DFT results

crystal, symmetry, system, theory, electronic density of states near the Fermi level (within about 0.2 eV) [states/eV per atom]
tetragonal ScAg8, "I4/mmm, no. 139", "(110)-oriented surface, 18.3 Å thick", r²SCAN+SOC, 0.462
hexagonal ScPtNiGa, "P63mc, no. 186", -, r²SCAN+rVV10, 0.635
hexagonal LaPdIn, "P-62m, no. 189", "(10-10)-oriented surface, 19.7 Å thick", DFT-PBEsol, 0.812
Hf5In3, P4/mmm, "(110) surface, 10.9 Å film", BLYP, 1.038